Simulation summary

Co (Fm-3m), (001) surface, 8.7 Å film by DFT (LDA) (remark: doubtful: it includes the strain energy of another functional's geometry) → surface energy 3.23 J/m²; vs lab value: Co (Fm-3m): mean surface energy = 1.95 J/m² (solid-vapour, near melting point)
ordered In₀.₄Ga₀.₆P(100) surface (Imm2, #44), 6.0-Å-thick slab by PBE+D3(BJ) (remark: doubtful: it includes the strain energy of another functional's geometry) → surface energy 0.94 J/m²
CdHgZnTe₃(010) surface (Imm2, #44), 9.0-Å-thick slab by DFT (LDA) (remark: doubtful: it includes the strain energy of another functional's geometry) → surface energy 0.32 J/m²
InGaAlSb₃(11-20) surface (P3m1, #156), 4.4-Å-thick slab by DFT-PBEsol → surface energy 0.44 J/m²
β1-Ni₃Si(111) surface, 4.0-Å-thick slab by DFT-PBE (remark: doubtful: it includes the strain energy of another functional's geometry) → surface energy 1.79 J/m²
ScCu₃In₂O₆(010) surface (C2/m, #12), 14.8-Å-thick slab by r²SCAN+D3(BJ)-ATM → surface energy 1.21 J/m²
CoNiSi₂(110) surface (P4/mmm, #123), 9.8-Å-thick slab by DFT-PBE (remark: doubtful: it includes the strain energy of another functional's geometry) → surface energy 0.68 J/m²
CoPtNi2Si4 (P21/m), (100) surface, 7.7 Å film by DFT-PBE → surface energy 1.66 J/m²
WMoSi4 (Cmmm), (010) surface, 11.7 Å film by r²SCAN+SOC (remark: doubtful: it includes the strain energy of another functional's geometry) → surface energy 2.61 J/m²
ordered NbAs₀.₅P₀.₅(010) surface (Imm2, #44), 3.4-Å-thick slab by PW91 (remark: doubtful: it includes the strain energy of another functional's geometry) → surface energy 1.79 J/m²
InAl₂N₃(11-20) surface (P3m1, #156), 6.5-Å-thick slab by DFT-PBE → surface energy 1.51 J/m²
ordered Cd₀.₅Zn₀.₅Se(11-20) surface (R3m, #160), 4.2-Å-thick slab by PET-OMat-S+D3(BJ) (machine-learned potential) → surface energy 0.40 J/m²
YNbO₄(001) surface (P2/c, #13), 10.5-Å-thick slab by DFT-PBE (remark: doubtful: it includes the strain energy of another functional's geometry) → surface energy 0.83 J/m²
HgTe(110) surface (F-43m, #216), 11.7-Å-thick slab by SevenNet-0 (machine-learned potential) → surface energy 0.08 J/m²
theta-Al₂O₃(001) surface, 16.5-Å-thick slab by rigid-ion Morse (force field) → surface energy 2.47 J/m²; vs lab value: Al2O3 (phase not stated): mean surface energy = 0.905 J/m² (polycrystal)
CrB₄(010) surface (Pnnm, #58), 5.4-Å-thick slab by PET-OMat-S (machine-learned potential) → surface energy 4.03 J/m²
MgO (Fm-3m), (001) surface, 12.8 Å film by DFT-PBE → surface energy 0.89 J/m²; vs lab value: surface energy = 1.15 J/m² (single crystal, (001) face, 298 K, in air, cleavage)
FePtSi₂(001) surface (P2₁, #4), 9.3-Å-thick slab by DFT-PBEsol (remark: doubtful) → surface energy 1.86 J/m²
w-AlN(10-10) surface, 13.5-Å-thick slab by DFT (r2SCAN) (remark: doubtful: it includes the strain energy of another functional's geometry) → surface energy 2.38 J/m²
WOS(100) surface (Cmmm, #65), 6.9-Å-thick slab by PW91 (remark: doubtful: it includes the strain energy of another functional's geometry) → surface energy 0.70 J/m²
L10 NiFe(110) surface (P4/mmm, #123), 3.5-Å-thick slab by DFT (LDA) (remark: doubtful: it includes the strain energy of another functional's geometry) → surface energy 2.97 J/m²
orthorhombic LaGaO₃(001) surface, 5.5-Å-thick slab by MACE-MPA-0 (machine-learned potential) → surface energy 1.02 J/m²
TiCoSi(001) surface (Pnma, #62), 13.8-Å-thick slab by DFT (r2SCAN) (remark: doubtful: it includes the strain energy of another functional's geometry) → surface energy 2.91 J/m²
bcc Fe(111) surface (Im-3m, #229), 12.1-Å-thick slab by MACE-MPA-0 (machine-learned potential) → surface energy 2.70 J/m²; vs lab value: Fe (bcc, Im-3m): mean surface energy = 2.1 J/m²
ordered Hf₀.₅Zr₀.₅O₂(010) surface (P2₁/m, #11), 7.1-Å-thick slab by DFT-PBEsol → surface energy 1.15 J/m²
alpha-quartz SiO2 (P3221), (0001) surface, 9.1 Å film by DFT-PBEsol → surface energy 2.40 J/m²; vs lab value: SiO2 (quartz, P3121): mean surface energy = 0.78 J/m² (powder)
NiAs-type SnCu(10-10) surface, 7.3-Å-thick slab by DFT (LDA) (remark: doubtful: it includes the strain energy of another functional's geometry) → surface energy 1.14 J/m²
CoRu(001) surface (Cmcm, #63), 11.7-Å-thick slab by MACE-MPA-0 (machine-learned potential) → surface energy 2.56 J/m²
ordered Ga₀.₅Al₀.₅As₀.₇₅Sb₀.₂₅(11-20) surface (R3m, #160), 10.2-Å-thick slab by PET-MAD-S 1.6 (machine-learned potential) → surface energy 0.69 J/m²
SnGe (P63/mmc), (11-20) surface, 8.2 Å film by DFT (r2SCAN) (remark: doubtful: it includes the strain energy of another functional's geometry) → surface energy 0.55 J/m²
B3Al2As5 (C2), (100) surface, 8.2 Å film by DFT-PBEsol (remark: doubtful: it includes the strain energy of another functional's geometry) → surface energy 1.36 J/m²
HfTi₂N₃(001) surface (Immm, #71), 18.3-Å-thick slab by DFT-PBE (remark: doubtful: it includes the strain energy of another functional's geometry) → surface energy 2.69 J/m²